First-principles data

HfBeTl intermetallic (Cmcm); r2SCAN+rVV10; lowest energy change on exchanging the positions of two dissimilar atoms 1.45 eV
Sc3Cu4Ge4 (scandium copper germanide) (Immm), (001) face; DFT-r2SCAN; surface energy γ 1.58 J m-2
AgHg2InTe4 (silver mercury indium telluride) (I-42m); DFT-PBEsol; average volume per atom 33.7 Å³/atom
Ba5Rh14B10 (barium rhodium boride) (Fmmm), (012) face; DFT-r2SCAN; work function 2.09 eV